[r²SCAN shifted to the HSE06 gap] Li2ReF6 in P4_2/mnm, no. 136: zero-frequency electronic refractive index = 1.55, high-frequency dielectric constant = 2.39, index of refraction n for 589 nm light = 1.56, optical birefringence (λ → ∞) = 0.034, birefringence (λ = 589 nm) = 0.036, Abbe coefficient = 69
[r²SCAN] YbAl3CmO7 in Cmm2, no. 35: Cm 6d orbital occupancy per atom = 1.1, band center ε_6d − E_F of occupied Cm states = -7.11 eV, Cm 5f orbital occupancy per atom = 7.1, band center ε_5f − E_F of occupied Cm states = -4.80 eV, O 2p orbital occupancy per atom = 5.1, occupied O 2p band centre relative to E_F = -6.86 eV
[r²SCAN+U] CaMnSnO4 in Imma, no. 74: conduction-band effective mass = 0.38 m₀
[r²SCAN] La2Rh3PdGe4 in P-4m2: plasma energy = 3.84 eV, root mean square (RMS) electron velocity on the Fermi surface = 4.00 ×10⁵ m/s, interconnect figure of merit ρλ = 14.1 ×10⁻¹⁶ Ω m², minimum plasma frequency = 2.39 eV, maximum Drude plasma frequency = 4.39 eV, product of bulk resistivity and mean free path (ρ_0λ) along the optimal axis = 10.8 ×10⁻¹⁶ Ω m²
[r²SCAN+rVV10] Cs3HoSc2Te6 in C2/m, no. 12: formation enthalpy = -1.54 eV atom⁻¹
[r²SCAN] La2CuAg3Sn4 in P-4m2, no. 115: lightness in the CIE L*a*b* color space = 78, a* = 1, colour coordinate b* = -1, CIELAB chroma = 1
[r²SCAN] Sc5Ni2Pt in I4/mcm, no. 140: shear modulus of elasticity = 13.5 GPa, Young's modulus of elasticity = 38.6 GPa, transverse contraction ratio = 0.43, density ρ = 5.96 g cm⁻³, inverse volume compressibility = 92.5 GPa, Ranganathan–Ostoja-Starzewski anisotropy index = 0.95
[r²SCAN] Zr2Pd4In3 in P-3m1, no. 164: average volume per atom = 18.4 A^3/atom